DFT results

Mg2InAl3O8 in R-3m
functional: PBEsol
remark: doubtful
harmonic average of the effective mass of holes over crystal directions: 1.749 m0

AlCdGeN3 in P21, monoclinic
functional: PBEsol
harmonic average of the effective mass of holes over crystal directions: 1.092 m0
Voigt–Reuss–Hill shear modulus: 87.51 GPa
VRH Young's modulus: 224.9 GPa
highest Gamma-point phonon wavenumber of the calculated cell: 799.0 cm⁻¹
Poisson's ratio (Voigt–Reuss–Hill average): 0.285
aggregate compressional wave velocity V_P: 7.080 km/s

Zn5S2SeTe2 in Cm, monoclinic
functional: r2SCAN+rVV10
remark: doubtful
harmonic average of the effective mass of holes over crystal directions: 0.301 m0

GaBiS3 in P21/m, monoclinic
functional: r2SCAN
harmonic average of the effective mass of holes over crystal directions: 1.558 m0

LiK2CsCl4 in Cmmm, orthorhombic
functional: r2SCAN
remark: doubtful
harmonic average of the effective mass of holes over crystal directions: 1.778 m0

AlCsC2S2O4 in P-1, triclinic
functional: r2SCAN
harmonic average of the effective mass of holes over crystal directions: 1.815 m0
highest Gamma-point phonon wavenumber of the calculated cell: 1474 cm⁻¹

Cd2HgMgTe4 in Cm, monoclinic
functional: PBEsol
harmonic average of the effective mass of holes over crystal directions: 0.156 m0
Voigt–Reuss–Hill shear modulus: 12.85 GPa
VRH Young's modulus: 34.81 GPa
highest Gamma-point phonon wavenumber of the calculated cell: 249.2 cm⁻¹
Poisson's ratio (Voigt–Reuss–Hill average): 0.354
aggregate compressional wave velocity V_P: 3.119 km/s

Na2CaPbCl6 in R3
functional: PBEsol
remark: doubtful
harmonic average of the effective mass of holes over crystal directions: 6.269 m0

NaGaGeSe2S2 in C2
functional: SCAN
harmonic average of the effective mass of holes over crystal directions: 0.755 m0
NaGaGeS4–NaGaGeSe4 mixing energy (I-4 endmembers as reference): -2.67 meV per atom

As2S2Se in R-3m, rhombohedral
functional: mBJ
harmonic average of the effective mass of holes over crystal directions: 0.628 m0

Y2RbCsSe4 in P-6m2, hexagonal
functional: r2SCAN
harmonic average of the effective mass of holes over crystal directions: 0.615 m0

Sn2LaKO6 in C2/m, monoclinic
functional: LDA
remark: doubtful
harmonic average of the effective mass of holes over crystal directions: 4.656 m0

Cu2LiRbBr4 in I222, orthorhombic
functional: LDA
harmonic average of the effective mass of holes over crystal directions: 1.438 m0

Pt2IBr3 in P1
functional: r2SCAN+SOC
remark: doubtful
harmonic average of the effective mass of holes over crystal directions: 3.026 m0

SnNa2Br4 in Cmmm, orthorhombic
functional: r2SCAN
remark: doubtful
harmonic average of the effective mass of holes over crystal directions: 1.379 m0

Ga2TeSH2 in P1, triclinic
functional: r2SCAN+D3(BJ)
harmonic average of the effective mass of holes over crystal directions: 2.235 m0
highest Gamma-point phonon wavenumber of the calculated cell: 4349 cm⁻¹